{"formula": "zinc-blende CdSe", "sg": "F-43m", "xc": "PBEsol", "calculated density [g/cc]": 5.673, "mean nearest-neighbour distance [Å]": 2.630, "a-axis lattice constant [Å]": 6.074, "minimum nearest-neighbour distance for Cd [Å]": 2.630, "lab value": "density = 5.74 g/cm³ (zincblende, 300 K), a = 6.05 Å (sphalerite, 298 K)"}